Calculated properties

At the PBEsol level, Fe5Ti (space group F-43m) shows a DOS near EF (about ±0.2 eV) of 1.078 states/eV per atom, a spin polarization around the Fermi energy of -26.93 %, an isotropic shear modulus μ (Hill approximation) of 96.93 GPa, a modulus of elasticity (Hill average) of 248.1 GPa, a second-order elastic constant C11 of 289.2 GPa and a second-order elastic constant C12 of 137.1 GPa.